First-principles data

crystal & space group & theory & real part of the relative permittivity at 633 nm & imaginary part of the dielectric function at 633 nm \\
\hline
Ga3Pt4YSr2 & P-4m2 & r²SCAN & -5.9 & 11 \\
Zr3ScO & Pm-3m & r²SCAN & 6.0 & 34 \\
PtAgSe4 & Imma & r²SCAN+rVV10 & 15 & 14 \\
Ti2CuS4 & R-3m & r²SCAN & 6.5 & 12 \\